Simulation summary

* monoclinic Na6Se7Sn2 [C2/c]: r²SCAN+rVV10 m_e* 0.32 m₀
* Y2ScIrGa3Ge2 [Amm2]: DFT-r2SCAN electron occupation of the 4s subshell per gallium atom 1.1, Ga 4s-band center vs. E_F (occupied states) -7.42 eV, electron occupation of the 4p subshell per gallium atom 2.2, Ga 4p-band center vs. E_F (occupied states) -4.06 eV, electron occupation of the 4s subshell per germanium atom 1.3, Ge 4s-band center vs. E_F (occupied states) -9.30 eV
* Mo2Rh5Pt [Amm2]: DFT-r2SCAN CIE L* 86, CIELAB red-green coordinate a* 0.00, CIELAB b* -4, chroma C* 4
* orthorhombic CdH2IN [Pmma]: r²SCAN+rVV10 electron occupation of the 5p subshell per iodine atom 5.7, centre of gravity of the occupied I 5p states with respect to the top of the valence band -1.39 eV
* triclinic C14H17N3O2 [P-1]: r²SCAN+rVV10 shifted to the HSE06 gap n (λ = 589 nm, E at 29° to b) 1.52, 589 nm refractive index for polarization 35° off the c-axis 1.82, n(589 nm) at 57° from the a axis 2.02
* tetragonal Ga5SnZn [P4/mmm]: DFT-r2SCAN mean net atomic charge of Zn from Bader analysis 0.11 e, mean net atomic charge of Ga from Bader analysis -0.04 e, mean net atomic charge of Sn from Bader analysis 0.12 e
* rhombohedral Rh4Ru [R-3m]: DFT-r2SCAN shortest Ru–Rh bond length 2.66 Å, Rh–Rh nearest-neighbor distance 2.68 Å
* monoclinic C12H32N2O9 [C2]: r²SCAN+rVV10 formation energy from the elements -0.45 eV atom⁻¹
* tetragonal As2ScZr [P4/mmm]: DFT-r2SCAN ε_2 at 0.5 eV excluding the intraband (Drude) term 9.4, ε_2 at 0.75 eV excluding the intraband (Drude) term 8.0, ε_2 at 1 eV excluding the intraband (Drude) term 8.6, ε_2 at 1.25 eV excluding the intraband (Drude) term 7.5, ε_2 at 1.5 eV excluding the intraband (Drude) term 7.9, ε_2 at 2 eV excluding the intraband (Drude) term 9.1
* hexagonal As4Co6Mn [P-6m2]: DFT-r2SCAN formation energy from the elements -0.13 eV atom⁻¹
* HfAuZn11 [C2/m]: DFT-r2SCAN CIE L* 81, CIELAB red-green coordinate a* 2, CIELAB b* -1, chroma C* 2
* monoclinic BrCl4Cu [C2/c]: r²SCAN+rVV10 shifted to the HSE06 gap n(589 nm) at 27° from the a axis 1.24, n (E ∥ b, λ = 589 nm) 1.71, 589 nm refractive index for polarization 33° off the c-axis 2.63
* trigonal MoS4Se4W3 [P3m1]: r²SCAN shifted to the HSE06 gap + spin-orbit coupling refractive index perpendicular to the c axis at 589 nm 4.67, refractive index at 589 nm for light polarized along c 3.21
* monoclinic BiCl8NaPb2 [P2/m]: r²SCAN+rVV10 electron effective mass for density of states calculations 2.1 m₀, electron effective density of states (Nc) at room temperature 7.9e+19 per cm³, energy difference between the first and second conduction bands 0.01 eV, hole effective mass 1.1 m₀, effective hole mass for density of states calculations 1.1 m₀, VB effective density of states at room temperature 3.1e+19 per cm³
* monoclinic HfRb2Se6U2 [C2/m]: r²SCAN+rVV10 hole effective mass along b 4.8 m₀, hole eff. mass (a direction) 8.5 m₀
* cubic PdRh7 [Fm-3m]: DFT-r2SCAN formation energy from the elements 0.06 eV atom⁻¹
* Na2YSbSe4 [P2/m]: DFT-HSE06 calculated energy gap 1.71 eV
* triclinic Co2Li6O7 [P-1]: r²SCAN+U average on-site plus induced spin moment μ_s per Co 1 μ_B
* Ru2PdAl3 [Cmmm]: DFT-r2SCAN elastic constant C11 367 GPa, elastic constant C12 132 GPa, elastic constant C13 130 GPa, elastic constant C22 355 GPa, elastic constant C23 127 GPa, elastic constant C33 359 GPa
* rhombohedral Ni3Sn2Zr2 [R3m]: DFT-HSE06 calculated energy gap 0.00 eV
* Ce3PbSn6 [Cmmm]: DFT-r2SCAN Ce 5d projected DOS at the Fermi level (states/eV per Ce atom) 0.31, Ce 4f projected DOS at the Fermi level (states/eV per Ce atom) 1.06, Pb 6s projected DOS at the Fermi level (states/eV per Pb atom) 0.032, Pb 6p projected DOS at the Fermi level (states/eV per Pb atom) 0.27, Sn 5s projected DOS at the Fermi level (states/eV per Sn atom) 0.043, Sn 5p projected DOS at the Fermi level (states/eV per Sn atom) 0.27
* monoclinic strontium selenite [P2_1/m]: DFT-r2SCAN elastic constant C46 10.3 GPa
* Pd2AgAu [R3m]: DFT-HSE06 calculated energy gap 0.00 eV
* monoclinic Fe2LiO10P3 [P2_1/m]: r²SCAN+U mean Bader atomic volume of lithium 3.5 Å3, mean Bader atomic volume of iron 9.9 Å3, mean Bader atomic volume of phosphorus 2.8 Å3, mean Bader atomic volume of oxygen 14.6 Å3